Calculated properties

1. rhombohedral CuSrBaO₂Br (space group R3m): DFT (LDA) cell length a 4.084 Å, lattice parameter c 28.22 Å
2. rocksalt CdSe: DFT-PBEsol cell length a 5.636 Å, crystal density 7.102 g cm⁻³, mean NN distance 2.818 Å, minimum atomic pair distance r_min 2.818 Å [lab value: CdSe (P63mc): density = 5.66 g/cm³]